| Crystal | Space group | System | Theory | Result |
|---|---|---|---|---|
| GdGaAl₃ intermetallic | I4mm | - | HSE03 | DOS within ~0.2 eV of EF 0.434 states/eV per atom; spin polarization around the Fermi energy 2.80 %; maximum atom-resolved spin moment 7.185 Bohr magnetons |
| TiMn₂ intermetallic | I4/mmm | - | SCAN | DOS within ~0.2 eV of EF 0.646 states/eV per atom; average band velocity magnitude at EF 3.006 10⁵ m/s |
| SrMgScPt₂ intermetallic | I4̄m2 | - | HSE06 | DOS within ~0.2 eV of EF 0.382 states/eV per atom; Hill shear modulus 28.66 GPa; modulus of elasticity (Hill average) 76.66 GPa; stiffness matrix element C11 106.1 GPa; stiffness matrix element C12 54.90 GPa; stiffness matrix element C13 65.20 GPa |
| Ta2AlC MAX phase | P63/mmc | -2.4% biaxial strain in the (10-10) plane | PBEsol | DOS within ~0.2 eV of EF 0.324 states/eV per atom; strain energy 20.85 meV/atom; avg. in-plane stress (+ = tension) -10.15 GPa |